DFT results

[HSE06 at r2SCAN's lattice] BN (F-43m), B on N's site, charge +4, C3v symmetry, atom: the defect's B, with 3 N and 3 B as neighbours: Einstein wavenumber ν̃_E in the stiffest direction with the remaining atoms held fixed = 733 cm^-1
[r²SCAN] cubic Y2O3 (Ia-3), pair made of a nitrogen dopant on an oxygen site and an aluminum dopant on an yttrium site, charge +3, C1 symmetry, atom: the defect's N, with 2 O, 1 Al and 2 Y as neighbours: Einstein wavenumber ν̃_E in the stiffest direction with the remaining atoms held fixed = 752 cm^-1, ν̃_E (intermediate-stiffness axis, all other atoms fixed) = 529 cm^-1, single-atom vibrational frequency in the softest direction with all other atoms frozen = 473 cm^-1
[RPBE at r2SCAN's lattice] 4H-SiC (P63mc), Cl on C's site, 4H polytype, charge +3, C3v symmetry, atom: the defect's Cl, with 4 Si as neighbours: Einstein wavenumber ν̃_E in the stiffest direction with the remaining atoms held fixed = 293 cm^-1
[PBEsol at r2SCAN's lattice] alpha-Al2O3 (R-3c), phosphorus dopant on an aluminum site, charge -4, C1 symmetry, atom: the defect's P, with 2 O and 2 Al as neighbours: Einstein wavenumber ν̃_E in the stiffest direction with the remaining atoms held fixed = 445 cm^-1